Calculated properties

PBEsol run on Si: silicon with 3 H added, structure e3cabb finished: energy relative to the starting structure = 0.21 eV